CaAuSb in P63mc by rSCAN → density of states within about 0.2 eV of the Fermi level 0.047 states/eV per atom
tetragonal Ta₅Pt₂ in I4/mmm, no. 139 by LDA → density of states within about 0.2 eV of the Fermi level 0.853 states/eV per atom
hexagonal Cr₃N in P6̄m2, no. 187, on the lattice of Co3N by r²SCAN-L → density of states within about 0.2 eV of the Fermi level 1.263 states/eV per atom, mean Fermi velocity 2.100 10⁵ m/s
Ni3Al in I4/mmm by r²SCAN+rVV10 → density of states within about 0.2 eV of the Fermi level 1.275 states/eV per atom, mean Fermi velocity 1.843 10⁵ m/s
trigonal Pd₂Ga₃ in P3̄m1, no. 164 by PBEsol → density of states within about 0.2 eV of the Fermi level 0.283 states/eV per atom
Eu2Cu2SiGe in P-6m2, on the lattice of Ca2Cu2SiGe by HSE06 (remark: doubtful: it relaxed to a cell whose proportions differ from the given one's by over 8%) → density of states within about 0.2 eV of the Fermi level 0.532 states/eV per atom, spin polarisation near the Fermi level 17.15 %, largest spin moment on one atom 6.889 μB
cubic Sc₄P₃Se in Pm3̄m, no. 221 by HSE12s → density of states within about 0.2 eV of the Fermi level 0.171 states/eV per atom
tetragonal Ca₂YCu₃ in P4/mmm, no. 123, on the lattice of Ca2YZn3 by optB88-vdW → density of states within about 0.2 eV of the Fermi level 0.796 states/eV per atom
monoclinic ordered Sc₂P₀.₅As₀.₅Bi in P2/m, no. 10 by HSE06 → density of states within about 0.2 eV of the Fermi level 0.150 states/eV per atom
tetragonal Y₂HfInN in P4/mmm, no. 123 by r²SCAN+SOC → density of states within about 0.2 eV of the Fermi level 0.697 states/eV per atom
trigonal TiMoTaSe₆ in P3m1, no. 156 by r²SCAN+rVV10 → density of states within about 0.2 eV of the Fermi level 0.446 states/eV per atom
orthorhombic V₂TaSn in Cmcm, no. 63, -1.5% biaxial strain in the (001) plane by rev-vdW-DF2 → density of states within about 0.2 eV of the Fermi level 0.901 states/eV per atom
hexagonal MgW₄AlC₂ in P6̄m2, no. 187 by SOGGA → density of states within about 0.2 eV of the Fermi level 0.550 states/eV per atom
hexagonal CoPt₅ in P6̄2m, no. 189 by LDA → density of states within about 0.2 eV of the Fermi level 1.577 states/eV per atom, spin polarisation near the Fermi level -30.71 %, largest spin moment on one atom 1.997 μB
Sr2Au in Cmce by HSE06 → density of states within about 0.2 eV of the Fermi level 0.723 states/eV per atom
tetragonal Ca₄In in I4/m, no. 87 by HSE06 (remark: doubtful) → density of states within about 0.2 eV of the Fermi level 0.708 states/eV per atom